DFT results

[transition-state theory on rev-vdW-DF2//r2SCAN+rVV10 (no better than guessing on published processes)] bare Cu(111) vs. methylated a-SiO2 as a SiOCH model (2.8 nm⁻² Si-CH3, 1.4 nm⁻² OH), initial uptake of (2,4-dimethylpentadienyl)(ethylcyclopentadienyl)ruthenium with no inhibitor, precursor at 10 Pa (remark: this method missed its lab check on sticking probabilities; first steps on ideal surfaces, not a film's selectivity; one patch of a glass that a learned potential made; the slab may have a lower form; this approach missed its lab check on selectivity; uptake on Cu(111) may be too high; uptake on SiOCH may be too low): log10 of the uptake rate on Cu(111) over that on SiOCH (250 °C) = 3.9, log10 of the uptake rate on Cu(111) over that on SiOCH (350 °C) = 3.1